m-HfO2, N atom occupying an O lattice site neighboring an O vacancy, 4-fold Hf-coordinated O site (mean distance 2.20 Å) and 4-fold Hf-coordinated O site (mean distance 2.20 Å), total magnetic moment 0 μB for q = -1 and 1 μB for q = -2, metastable configuration for q = -2 by HSE (remark: the pair isn't bound at some charges) -> mass-weighted displacement ΔQ between charge states -1 and -2 2.17 amu^½ Å, ΔR_max between charge states -1 and -2 0.11 Å